Simulation summary

In2TeS4 in I4/m was studied in HSE06, where its electronic permittivity equals 7.04, its refractive index equals 2.65, its birefringence equals 0.371, its reflectance below the gap equals 0.205 and its electronic polarisability equals 28.5 Å³ per formula unit.
LaZr3F15 in #160 was studied in HSE06, where its electronic permittivity equals 2.34, its refractive index equals 1.53, its birefringence equals 0.001, its reflectance below the gap equals 0.044 and its electronic polarisability equals 20.3 Å³ per formula unit.
KInW2O8 in #164 was studied in r²SCAN, where its electronic permittivity equals 2.82, its ionic permittivity equals 3.35, its refractive index equals 1.68, its birefringence equals 0.035, its reflectance below the gap equals 0.064 and its electronic polarisability equals 19.3 Å³ per formula unit.
Within HSE06, Y2Ag2Se3S in #8 is found to have an electronic permittivity of 7.13, a refractive index of 2.67, a birefringence of 0.128, a reflectance below the gap of 0.207 and an electronic polarisability of 30.7 Å³ per formula unit.
SrCa2Bi2 in #164 was studied in r2SCAN and r2SCAN+rVV10, where its electronic permittivity equals 8.02, its ionic permittivity equals 5.23, its refractive index equals 2.83, its birefringence equals 0.133, its reflectance below the gap equals 0.229 and its electronic polarisability equals 31.4 Å³ per formula unit.
Within r²SCAN, La2ZrN2Se2 in #139 (remark: has imaginary modes) is found to have an electronic permittivity of 8.97, a refractive index of 3.00, a birefringence of 0.082, a reflectance below the gap of 0.249, an electronic polarisability of 24.7 Å³ per formula unit and a highest polar longitudinal frequency of 615 cm-1.
SrFe2OS2 in #59 was studied in r2SCAN and HSE06, where its electronic permittivity equals 6.58, its ionic permittivity equals 5.93, its refractive index equals 2.57, its birefringence equals 0.749, its reflectance below the gap equals 0.193 and its electronic polarisability equals 17.4 Å³ per formula unit.
Within r²SCAN, ScTaO4 in Pnc2 is found to have an electronic permittivity of 4.73, an ionic permittivity of 19.5, a refractive index of 2.18, a birefringence of 0.077, a reflectance below the gap of 0.137 and an electronic polarisability of 9.25 Å³ per formula unit.
Within HSE06, WO(PO4) in P212121 is found to have an electronic permittivity of 4.18, a refractive index of 2.04, a birefringence of 0.337, a reflectance below the gap of 0.118 and an electronic polarisability of 11.9 Å³ per formula unit.
Within r2SCAN+U and HSE06, SrZnNiF6 in #163 is found to have an electronic permittivity of 2.14, an ionic permittivity of 4.45, a refractive index of 1.46, a birefringence of 0.024, a reflectance below the gap of 0.035 and an electronic polarisability of 8.27 Å³ per formula unit.
Within r2SCAN and r2SCAN+rVV10, SnN2Se2 in #12 is found to have an electronic permittivity of 5.33, an ionic permittivity of 4.34, a refractive index of 2.31, a birefringence of 0.828, a reflectance below the gap of 0.156 and an electronic polarisability of 17.4 Å³ per formula unit.
Cs2PtH6 in Fm-3m was studied in r²SCAN, where its electronic permittivity equals 2.64, its ionic permittivity equals 2.72, its refractive index equals 1.62, its birefringence equals 0.000, its reflectance below the gap equals 0.057 and its electronic polarisability equals 15.2 Å³ per formula unit.
Within r²SCAN, Li2PtF6 in #136 is found to have an electronic permittivity of 2.57, an ionic permittivity of 3.08, a refractive index of 1.60, a birefringence of 0.058, a reflectance below the gap of 0.054 and an electronic polarisability of 7.99 Å³ per formula unit. In the lab, Li2PtF6 (P42/mnm) shows a refractive index of 1.566 (single crystal, least principal value).
Within r²SCAN, Ti(PO4)F in #15 is found to have an electronic permittivity of 3.77, an ionic permittivity of 12.6, a refractive index of 1.94, a birefringence of 0.203, a reflectance below the gap of 0.103 and an electronic polarisability of 9.61 Å³ per formula unit.
Ti2(SO4)3 in #2 was studied in r2SCAN+U and HSE06, where its electronic permittivity equals 2.72, its ionic permittivity equals 4.66, its refractive index equals 1.65, its birefringence equals 0.027, its reflectance below the gap equals 0.060 and its electronic polarisability equals 20.2 Å³ per formula unit.
SrFeSbO5 in #15 was studied in HSE06, where its electronic permittivity equals 3.70, its refractive index equals 1.92, its birefringence equals 0.107, its reflectance below the gap equals 0.100 and its electronic polarisability equals 12.4 Å³ per formula unit.